Calculated properties

With DFT-HSE06, we obtain for the H–Y complex (H_{i}–Y_{Al}) in aluminum nitride (AlN) (in its lowest form at each charge) (remark: not checked against measurements) a change in formation energy at a hydrostatic volume change of -1.5% (charge +1, Fermi level at the valence band top) of 281 meV, a change in formation energy at a hydrostatic volume change of +1.5% (charge +1, Fermi level at the valence band top) of -273 meV, a change in formation energy at -2% biaxial strain in the (001) plane (charge +1, Fermi level at the valence band top) of 456 meV, a change in formation energy at +2% biaxial strain in the (001) plane (charge +1, Fermi level at the valence band top) of -461 meV, a change in formation energy at -1% strain under uniaxial stress along [100] in the most favourable orientation (charge +1, Fermi level at the valence band top) of 71 meV and a change in formation energy at +1% strain under uniaxial stress along [100] in the most favourable orientation (charge +1, Fermi level at the valence band top) of -84 meV.

With DFT-HSE06, we obtain for an oxygen divacancy (V_{O}–V_{O}) in baddeleyite-type hafnium dioxide (in its lowest form at each charge) (remark: the pair may not be bound; the supercell may bias an open shell's anisotropy; not checked against measurements) a change in formation energy at a hydrostatic volume change of -1.5% (charge +3, Fermi level at the valence band top) of -17 meV, a change in formation energy at a hydrostatic volume change of +1.5% (charge +3, Fermi level at the valence band top) of -34 meV, a change in formation energy at -2% biaxial strain in the (001) plane (charge +3, Fermi level at the valence band top) of -304 meV, a change in formation energy at +2% biaxial strain in the (001) plane (charge +3, Fermi level at the valence band top) of -4 meV, a change in formation energy at -1% strain under uniaxial stress along [100] (charge +3, Fermi level at the valence band top) of -94 meV and a change in formation energy at +1% strain under uniaxial stress along [100] (charge +3, Fermi level at the valence band top) of 77 meV.

With DFT-HSE06, we obtain for the Li–Ga complex (Li_{Zn}–Ga_{Zn}) in IGZO (InGaZnO4) (#10) (with its cations ordered, in its lowest form at each charge) (remark: the supercell may bias an open shell's anisotropy; not checked against measurements) a change in formation energy at a hydrostatic volume change of -1.5% (charge +1, Fermi level at the valence band top) of -13 meV, a change in formation energy at a hydrostatic volume change of +1.5% (charge +1, Fermi level at the valence band top) of 5 meV, a change in formation energy at -2% biaxial strain in the (001) plane (charge +1, Fermi level at the valence band top) of -229 meV, a change in formation energy at +2% biaxial strain in the (001) plane (charge +1, Fermi level at the valence band top) of 202 meV, a change in formation energy at -1% strain under uniaxial stress along [100] (charge +1, Fermi level at the valence band top) of -22 meV and a change in formation energy at +1% strain under uniaxial stress along [100] (charge +1, Fermi level at the valence band top) of 20 meV.

With DFT-HSE06, we obtain for Y incorporated on the Si sublattice (Y_{Si}) in β-silicon nitride (in its lowest form at each charge) (remark: the supercell may bias an open shell's anisotropy; not checked against measurements) a change in formation energy at a hydrostatic volume change of -1.5% (charge 0) of 416 meV, a change in formation energy at a hydrostatic volume change of +1.5% (charge 0) of -413 meV, a change in formation energy at +2% biaxial strain in the (001) plane (charge 0) of -892 meV, a change in formation energy at -1% strain under uniaxial stress along [100] in the most favourable orientation (charge 0) of 52 meV and a change in formation energy at +1% strain under uniaxial stress along [100] in the most favourable orientation (charge 0) of -214 meV.

Calculations on the O–H complex (O_{i}–H_{i}) in silicon (Si) (in its lowest form at each charge) with DFT-HSE06 yield a change in formation energy at a hydrostatic volume change of -1.5% (charge -1, Fermi level at the valence band top) of 110 meV, a change in formation energy at a hydrostatic volume change of +1.5% (charge -1, Fermi level at the valence band top) of -107 meV, a change in formation energy at -2% biaxial strain in the (001) plane in the most favourable orientation (charge -1, Fermi level at the valence band top) of 83 meV, a change in formation energy at +2% biaxial strain in the (001) plane in the most favourable orientation (charge -1, Fermi level at the valence band top) of -352 meV, a change in formation energy at -1% strain under uniaxial stress along [110] in the most favourable orientation (charge -1, Fermi level at the valence band top) of -66 meV and a change in formation energy at +1% strain under uniaxial stress along [110] in the most favourable orientation (charge -1, Fermi level at the valence band top) of -114 meV.

Calculations on the O–B complex (O_{C}–B_{Si}) in 4H-silicon carbide (#186) (in its lowest form at each charge) with DFT-HSE06 (remark: not checked against measurements) yield a change in formation energy at a hydrostatic volume change of -1.5% (charge 0) of -126 meV, a change in formation energy at a hydrostatic volume change of +1.5% (charge 0) of 118 meV, a change in formation energy at -2% biaxial strain in the (001) plane (charge 0) of -223 meV, a change in formation energy at +2% biaxial strain in the (001) plane (charge 0) of 110 meV, a change in formation energy at -1% strain under uniaxial stress along [100] in the most favourable orientation (charge 0) of -133 meV and a change in formation energy at +1% strain under uniaxial stress along [100] in the most favourable orientation (charge 0) of -23 meV.

With DFT-HSE06, we obtain for W incorporated on the Al sublattice (W_{Al}) in α-aluminium oxide (in its lowest form at each charge) (remark: the supercell may bias an open shell's anisotropy; not checked against measurements) a change in formation energy at a hydrostatic volume change of -1.5% (charge +2, Fermi level at the valence band top) of 230 meV, a change in formation energy at a hydrostatic volume change of +1.5% (charge +2, Fermi level at the valence band top) of -222 meV, a change in formation energy at -2% biaxial strain in the (001) plane (charge +2, Fermi level at the valence band top) of 576 meV, a change in formation energy at +2% biaxial strain in the (001) plane (charge +2, Fermi level at the valence band top) of -131 meV, a change in formation energy at -1% strain under uniaxial stress along [100] in the most favourable orientation (charge +2, Fermi level at the valence band top) of 76 meV and a change in formation energy at +1% strain under uniaxial stress along [100] in the most favourable orientation (charge +2, Fermi level at the valence band top) of -43 meV.

With DFT-HSE06, we obtain for Hf incorporated on the Ge sublattice (Hf_{Ge}) in argutite (germanium oxide) (in its lowest form at each charge) (remark: not checked against measurements) a change in formation energy at a hydrostatic volume change of -1.5% (charge 0) of 241 meV, a change in formation energy at a hydrostatic volume change of +1.5% (charge 0) of -227 meV, a change in formation energy at -2% biaxial strain in the (001) plane (charge 0) of 360 meV, a change in formation energy at +2% biaxial strain in the (001) plane (charge 0) of -260 meV, a change in formation energy at -1% strain under uniaxial stress along [100] (charge 0) of 42 meV and a change in formation energy at +1% strain under uniaxial stress along [100] (charge 0) of -43 meV.